{"compound": "rock-salt GaN", "space_group": "Fm-3m", "method": "WC", "computed band gap [eV]": 0.27, "experiment": "GaN (phase not stated): band gap = 3.27 eV (direct, Γ point, cubic form implied by X and L points)"}
{"compound": "Cu2GaAlO4", "space_group": "C2/m", "method": "DFT (PBE)", "lowest ω_opt(Γ) (< 0 if imaginary) [cm-1]": 98.12, "orientationally averaged electronic relative permittivity εr,∞": 5.634}